Crystal; System; Theory; Remark; Result
surface-bound C atom on a slab of CoSi2(110) with Co and Si in the top layer; 1.2 C atoms/nm², most stable site; RPBE on rescaled rev-vdW-DF2 geometries; the same calculation in rev-vdW-DF2 missed its lab check on pure metals; chemisorption energy of C for μ_C = E(CH4) − 2 E(H2) (gas-phase references, negative if exothermic) 2.64 eV
single H2 molecule on freestanding monolayer h-BN with a pore formed by removing one N atom and its three neighbors and replacing the 6 edge atoms with O; -; RPBE-D3(0) on r2SCAN+rVV10 geometries; r2SCAN+rVV10 missed its lab check on the few such cases measured; physisorption binding energy Eb (negative for a bound state) -0.085 eV
AlCl3 on the aminated (001) surface of monoclinic HfO2, carrying 3.8 bridging NH2 and 3.8 bridging OH groups per nm²; coverage 0.95 per nm², intact; r2SCAN+rVV10; "not checked against measurements; the surface is metastable, as it has a lower form"; E(adsorbate/surface) − E(surface) − ½E(Al2Cl6) -1.87 eV
AlMe2Cl adsorbed on bare Si(100), with buckled dimers (p(2×2)); coverage 0.85 per nm², intact; HSE06-D3//r2SCAN+rVV10; "the same calculation in r2SCAN+rVV10 missed its lab check; partly dissociated, with a bond stretched by over 18%; at best metastable, as a reacted form is lower in r2SCAN+rVV10"; E_ads (vs. ½ [AlMe2Cl]2) -1.41 eV
one He atom on free-standing monolayer h-BN with a four-atom hole (one N and its three neighbours) whose 6 rim atoms are replaced by O; -; HSE06-D3(BJ) on r2SCAN+rVV10 geometries; r2SCAN+rVV10 missed its lab check on the few such cases measured; physisorption binding energy Eb (negative for a bound state) -0.025 eV
AlMe3 adsorbed on amorphous Si2N2O with 1.7 NH2, 3.4 OH and 3.4 NH per nm²; coverage 0.85 per nm², intact; HSE06-D3//r2SCAN+rVV10; "not checked against measurements; one small patch, and a learned potential made the glass; the surface is metastable, as it has a lower form"; adsorption energy with respect to half a free trimethylaluminum dimer -0.94 eV
AlMe3 adsorbed on 4H-SiC(000-1), with one H on each top C atom; coverage 1.02 per nm², intact; ωB97M-V//r2SCAN+rVV10; not checked against measurements; adsorption energy with respect to half a free trimethylaluminum dimer -0.05 eV
H-covered AlN(0001); reaction GaCH3(g) → GaCH3* (adsorption of a growth species), H on three top atoms in four, 1.00 nm² cell; RPBE//r2SCAN+rVV10; not checked against measurements; adsorbate binding energy Eb (negative if bound) -2.06 eV
one H2 molecule on free-standing monolayer 1H-WSe2 with two Se vacancies, one in each face and as close as they can be; -; RPBE-D3(0) on r2SCAN+rVV10 geometries; "r2SCAN+rVV10 missed its lab check on the few such cases measured; the molecule can also react with the sheet"; physisorption binding energy Eb (negative for a bound state) -0.118 eV
Al(CH3)3 adsorbed on the bare TaC(100) surface; coverage 0.78 per nm², intact; vdW-DF2; the same calculation in r2SCAN+rVV10 missed its lab check; adsorption energy with respect to half a free trimethylaluminum dimer -0.86 eV
clean GaAs(001)-c(4×4)β; reaction GaCl(g) → GaCl* (adsorption of a growth species), 1.28 nm² cell; RPBE//r2SCAN+rVV10; "not checked against measurements; includes a rearrangement of the surface"; adsorbate binding energy Eb (negative if bound) -0.23 eV
surface-bound H atom on a slab of NiAl(110) with Al and Ni in the top layer; 1.4 H atoms/nm², most stable site; RPBE on rescaled rev-vdW-DF2 geometries; the same calculation in rev-vdW-DF2 missed its lab check on pure metals; reaction energy for 1/2 H2(g) → H(ads) (negative means exothermic) -0.21 eV
atomic H adsorbate on the Sc-terminated ScSi (010) facet; axes c < a < b, 1.7 H atoms/nm², most stable site; BEEF-vdW on rescaled rev-vdW-DF2 geometries; the same calculation in rev-vdW-DF2 missed its lab check on pure metals; reaction energy for 1/2 H2(g) → H(ads) (negative means exothermic) -0.24 eV
AlMe2Cl adsorbed on fluorinated MgO(111), with 13.1 bridging F per nm²; coverage 1.09 per nm², intact; ωB97M-V//r2SCAN+rVV10; not checked against measurements; E_ads (vs. ½ [AlMe2Cl]2) 0.19 eV
one Ne atom on free-standing monolayer h-BN with a divacancy; -; rev-vdW-DF2 on r2SCAN+rVV10 geometries; r2SCAN+rVV10 missed its lab check on the few such cases measured; "physisorption binding energy Eb (negative for a bound state) -0.035 eV; ΔE (in-pore well, vs. free gas) -0.036 eV"
atomic C on the Al-terminated θ-CuAl2(001) surface; 1.4 C atoms/nm², most stable site; RPBE on rescaled rev-vdW-DF2 geometries; the same calculation in rev-vdW-DF2 missed its lab check on pure metals; chemisorption energy of C for μ_C = E(CH4) − 2 E(H2) (gas-phase references, negative if exothermic) 2.40 eV
one H2 molecule on free-standing monolayer 1H-MoS2 with two S vacancies, one in each face and as close as they can be; -; r2SCAN+rVV10; "r2SCAN+rVV10 missed its lab check on the few such cases measured; the molecule can also react with the sheet"; physisorption binding energy Eb (negative for a bound state) -0.064 eV
AlMe2Cl adsorbed on bare Ru(10-10); coverage 1.09 per nm², intact; rev-vdW-DF2; "the same calculation in r2SCAN+rVV10 missed its lab check; at best metastable, as a reacted form is lower in r2SCAN+rVV10"; E_ads (vs. ½ [AlMe2Cl]2) -2.02 eV
CO/porous graphene (one molecule, free-standing sheet, fused two-ring C10 unit removed, 8 rim atoms with one H each); -; rev-vdW-DF2 on r2SCAN+rVV10 geometries; r2SCAN+rVV10 missed its lab check on the few such cases measured; physisorption binding energy Eb (negative for a bound state) -0.128 eV
AlMe3 adsorbed on bare zinc-blende ZnS(110); coverage 0.82 per nm², intact; r2SCAN+rVV10; this method missed its lab check; adsorption energy with respect to half a free trimethylaluminum dimer -0.66 eV
GaN(0001) with OH on three of every four top Ga atoms and H2O on the fourth, with adsorbed AlCl3; coverage 0.95 per nm², intact; RPBE-D3//r2SCAN+rVV10; "not checked against measurements; the slab has an unscreened polarization field; the surface is metastable, as it has a lower form; a bond of the surface opens"; E(adsorbate/surface) − E(surface) − ½E(Al2Cl6) -1.65 eV
AlMe3 adsorbed on bare Re(0001); coverage 0.95 per nm², intact; vdW-DF2; the same calculation in r2SCAN+rVV10 missed its lab check; adsorption energy with respect to half a free trimethylaluminum dimer -0.52 eV
atomic O adsorbate on the Si-terminated IrSi (011) facet; axes b < a < c, 1.3 O atoms/nm², most stable site; r2SCAN+rVV10 on rescaled rev-vdW-DF2 geometries; the same calculation in rev-vdW-DF2 missed its lab check on pure metals; ΔE_O = E(O*) − E(*) − [E(H2O, gas) − E(H2, gas)] 0.02 eV
AlCl3 adsorbed on hydroxylated monoclinic ZrO2(-111), with 2.3 terminal OH, 2.3 bridging OH and 2.3 H2O per nm²; coverage 0.75 per nm², intact; RPBE-D3//r2SCAN+rVV10; "not checked against measurements; distant slab atoms move, so it may depend on the cell's size; a bond of the surface opens"; E(adsorbate/surface) − E(surface) − ½E(Al2Cl6) -2.11 eV
AlMe3 adsorbed on bare α-Al2O3(1-102); coverage 0.82 per nm², intact; rev-vdW-DF2//r2SCAN+rVV10; not checked against measurements; adsorption energy with respect to half a free trimethylaluminum dimer -1.83 eV
AlMe2Cl adsorbed on hydroxylated anatase TiO2(001), with 4.7 terminal OH per nm²; coverage 0.78 per nm², intact; ωB97M-V//r2SCAN+rVV10; "not checked against measurements; the real surface's reconstruction is left out; at best metastable, as a reacted form is lower in r2SCAN+rVV10"; E_ads (vs. ½ [AlMe2Cl]2) -0.96 eV
AlMe3 adsorbed on α-quartz SiO2(10-10) with 7.6 vicinal silanols per nm²; coverage 0.76 per nm², intact; rev-vdW-DF2//r2SCAN+rVV10; the same calculation in r2SCAN+rVV10 missed its lab check; adsorption energy with respect to half a free trimethylaluminum dimer -0.50 eV
Cl adsorbed on Cu(110); 1.8 Cl atoms/nm², most stable site; BEEF-vdW on rescaled rev-vdW-DF2 geometries; the same calculation in rev-vdW-DF2 missed its lab check on pure metals; adsorption energy (Cl taken from gaseous HCl minus ½ H2, negative if exothermic) -1.23 eV
AlMe2Cl adsorbed on bare GaSb(110); coverage 0.63 per nm², intact; HSE06-D3//r2SCAN+rVV10; the same calculation in r2SCAN+rVV10 missed its lab check; E_ads (vs. ½ [AlMe2Cl]2) -0.92 eV
AlMe3 adsorbed on β-Si3N4(0001) with 6.0 Si-H and 6.0 NH per nm²; coverage 0.67 per nm², intact; r2SCAN+rVV10; not checked against measurements; adsorption energy with respect to half a free trimethylaluminum dimer -0.43 eV
BH3(ads) on clean Mo(110); coverage 0.89 per nm², intact; vdW-DF2; the same calculation in r2SCAN+rVV10 missed its lab check; E(adsorbate/surface) − E(surface) − ½E(B2H6) -1.31 eV
clean Si(001)-2×1, with its top layer of Ge; reaction As2(g) → As2* (adsorption of a growth species), 2.36 nm² cell; rev-vdW-DF2//r2SCAN+rVV10; not checked against measurements; adsorbate binding energy Eb (negative if bound) -2.48 eV